DFT results

DFT (LDA) predicts that a bilayer of α-In2Se3 (fourfold side up) on α-In2Se3 (fourfold side down) midway between AbBcA BaCcB and AbBcA CbAaC stacking (sites lettered from the bottom, anions in capitals) (remark: not checked against measurements; a layer's own planes slip at some shifts, so it may keep its form only by symmetry) has an energy relative to AbBcA BaCcB stacking of 25.07 meV per unit cell and an interlayer spacing between the facing atomic planes of 2.949 Å.